DFT results

Q: What does PBEsol give for rhombohedral Cr1 Mn1 O6 Ti2 (R3)?
A: The volume is 10.1 Å³/atom.

Q: What does EAM (force field) give for cubic Ni1 Pt1 (Pm$\bar{3}$m)?
A: The volume is 12.3 Å³/atom.

Q: What does PET-OMAD-S (machine-learned potential) give for ZrTi6N7 (C2/m) (+0.8% biaxial strain in the (001) plane)?
A: The volume is 9.8 Å³/atom.

Q: What does PBE give for trigonal ordered In$_{0.5}$Ga$_{0.5}$Sb (P3m1)?
A: The volume is 33.2 Å³/atom.